a-InZnO (In:Zn = 5:1), O atom (neighbours In at 2.04 Å (which has 5 O), In at 2.12 Å (5 O), In at 2.27 Å (6 O), Zn at 2.35 Å (5 O); 2.58 Å from the defect) at an O vacancy (charge +2; the missing O was bonded to 3 In and 1 Zn; nearest metals Zn at 2.1 Å, In at 2.4 Å, In at 2.5 Å, In at 2.6 Å and In at 3.1 Å), broadened by 1 eV, energy scale aligned to the experimental peak of ZnO; LAK with a full core hole on r2SCAN geometries (remark: not checked against measurements; a learned potential made the glass); oxygen K-edge photoabsorption cross section at peak 1 of 3 1.07 Mb; O K-edge absorption cross section at the 2nd of 3 peaks 0.64 Mb; O K-edge NEXAFS cross section at the 3rd of 3 maxima 0.60 Mb
CuAu-ordered Ga<sub>0.5</sub>Al<sub>0.5</sub>As, substitutional Ni on the Al site, atomically ordered alloy, growth limit most favourable to defect formation, nickel and aluminum chemical potentials of -0.36 and -1.02 eV, respectively, measured from the elements; r2SCAN with HSE06 band edges (remark: the defect may not keep this charge in a larger cell; not checked against measurements); defect formation energy of the +2 charge state for E<sub>F</sub> at the valence band edge 1.88 eV
amorphous In-Zn oxide (In:Zn = 1:3), Zn atom (bonded to 4 O; 3.45 Å from the defect) at an O vacancy holding one H (charge +1; as H on metal; the missing O was bonded to 4 Zn; nearest metals Zn at 1.9 Å, Zn at 2.0 Å, Zn at 2.1 Å, Zn at 2.7 Å and Zn at 3.4 Å); DFT-r2SCAN (remark: not checked against measurements; a learned potential made the glass; without the cell's charged background, about 0.2 eV higher per unit of positive charge; with the core hole its sign may differ); initial-state chemical shift of the Zn 1s binding energy from its mean in the defect-free film -0.19 eV; initial-state ΔBE(Zn 1s) vs. the same atom without the defect 0.20 eV
α-In<sub>2</sub>Se<sub>3</sub>-type Al<sub>2</sub>Se<sub>2</sub>Te QL, atomic order Se-Al-Se-Al-Te (bottom first), reversed polarity (4-fold metal at top), cell clamped to the polar one (4-fold metal at bottom); r2SCAN+rVV10 (remark: not checked against measurements); energy relative to the polar phase 84.40 meV per 5-atom cell; electrostatic potential difference (top vacuum minus bottom vacuum) 1.933 V
silicon-rich a-SiN:H ([H] = 13 at.%, cell composition Si<sub>52</sub>N<sub>56</sub>H<sub>16</sub>), reaction Si-H + NH3 → Si-NH2 + H2 of one molecule with one Si-H bond, at one 1.49 Å bond picked for a low product, with the attacked Si bonded to 1 H, 2 N and 1 Si, and the leaving H to 1 Si; rev-vdW-DF2 on r2SCAN+rVV10 geometries (remark: barely checked against measurements; the glass is a bond-switching model; probably about 0.2 eV too low, to judge by coupled cluster on molecules); reaction barrier measured from the free molecule and the empty glass 0.76 eV; barrier height from the molecule's lowest-energy configuration adjacent to the bond 1.20 eV
intermediate (local minimum) of Al-N bond breaking in AlF<sub>2</sub>(H<sub>2</sub>O)-NHAl(OH)<sub>2</sub>(H<sub>2</sub>O) (AlN cluster model) by HF and H<sub>3</sub>O⁺ in water, 3 further explicit waters, etchant at 1 mol/L, its parts already together, a path on which the metal first binds the new group; at this point: with the bond whole and a new group other than water on the metal; ωB97M-V/SMD//B3LYP-D4; WBI of the Al–N bond to the leaving group 0.46; intrinsic atomic orbital partial charge on the central aluminum atom 1.57 e; IAO partial charge of the leaving nitrogen atom -1.04 e
reaction AlH(CH<sub>3</sub>)<sub>2</sub>I* + Cu* → Al(CH<sub>3</sub>)<sub>2</sub>I* + CuH* on Al/Cu-terminated η2-CuAl(001) (axes b < c < a); optB88-vdW//rev-vdW-DF2 (remark: the same calculation in rev-vdW-DF2 missed its lab check; the saddle is only one stage's, and another may be higher; the barrier may be too low, as DFT didn't follow the whole path; DFT didn't follow the whole path); activation barrier with respect to the separately adsorbed reactants 0.35 eV
the aqueous cleavage of the Si-Si bond of SiH3-SiH3 (a cluster model of silicon) by HF, no further explicit waters, etchant at 1 mol/L, direct path with no adduct; ωB97M-V/SMD//B3LYP-D4 (remark: this method missed its lab check; the change with temperature is unreliable); largest free energy barrier at 80 °C measured from the reactants or any preceding minimum 192.4 kJ mol⁻¹; log₁₀(k<sub>TST</sub>/s⁻¹) per bond (80 °C, [etchant] = 1 M) -15.6
O-vacancy defect in a-In-Hf-Zn-O of metal composition In:Hf:Zn = 3:1:2 (atomic), site average; HSE06 (relaxed in HSE06) + transition-state theory with r2SCAN prefactors (remark: a learned potential made the glass; not checked against measurements; leaves out hops that are too fast for the theory, which lowers the mean); log₁₀ Γ<sub>v</sub> (Γ<sub>v</sub> in s⁻¹), minimum-barrier vacancy hop, charge +2, T = 250 °C 7.4; log₁₀ Γ<sub>v</sub> (Γ<sub>v</sub> in s⁻¹), minimum-barrier vacancy hop, charge +2, T = 400 °C 8.6
beta-Si3N4 (P63/m), O on N's site next to interstitial O, on the N site with 3 Si neighbours at a mean 1.73 Å, net spin 1 μB at charge 0 and 0 μB at charge -1; DFT-r2SCAN; total mass-weighted distortion ΔQ (0/-1) 3.00 amu^½ Å; ΔR<sub>max</sub> between charge states 0 and -1 0.36 Å
amorphous oxide with a metal composition of In:Ga:Zn = 2:1:3, O atom (bonded to 1 In and 3 Zn; 3.13 Å from the defect) at an O vacancy holding one H (charge -1; as H on metal; the missing O was bonded to 2 In and 2 Zn; nearest metals Zn at 1.8 Å, Zn at 1.9 Å, In at 2.4 Å, In at 3.1 Å and Zn at 3.5 Å); DFT-r2SCAN (remark: such values missed their lab check; a learned potential made the glass; the structure isn't a minimum in HSE06; it may ionize in a larger cell; metals trap two of the electrons, and in HSE06 such forms are almost never as stable as charge +1); ¹⁷O quadrupolar coupling constant C_Q -1.87 MHz; asymmetry η<sub>Q</sub> of the quadrupole coupling tensor 0.89
a-InZnO (In:Zn = 1:2), Zn atom (bonded to 4 O; 2.79 Å from the defect) at interstitial H (charge +1; as a hydroxyl; nearest metals Zn at 2.4 Å, Zn at 2.5 Å, Zn at 2.6 Å, Zn at 2.7 Å and In at 2.7 Å); HSE06 on r2SCAN geometries (remark: such values missed their lab check; a learned potential made the glass); ⁶⁷Zn NMR quadrupolar coupling parameter C_Q -12.2 MHz